{"formula": "(211)-oriented OsSi2 surface", "sg": "#64", "xc": "r²SCAN+rVV10", "surface energy σ [J/m2]": 2.38}
{"formula": "ordered Mg0.2Zn0.8Te", "sg": "#156", "xc": "DFT (r2SCAN)", "bulk modulus B [GPa]": 46}